Crystal	Symmetry	System	Functional	Remark	Result
monoclinic niobium tungsten nickel germanide (NbW3Ni4Ge4)	Pm, monoclinic	under biaxial strain of -0.75% in the (001) plane	r2SCAN meta-GGA	-	longest center-to-vertex distance in the Ni coordination polyhedron 2.359 Å; perpendicular strain ε_⊥ along the (001) normal 0.767 %
tetragonal yttrium iron carbide (YFeC2)	P4/nmm, tetragonal	-	DFT (PBEsol)	-	atomic volume 11.1 Å^3/atom
monoclinic LiH3NBr	P21, monoclinic	-	HSE06 hybrid DFT	-	computed direct band gap 5.732 eV
monoclinic Ca4BiTe2Br	P2, monoclinic	-	vdW-DF-cx	doubtful: it includes the strain energy of another functional's geometry	total-energy difference E − E(ordered I4/mmm) 8.301 meV/atom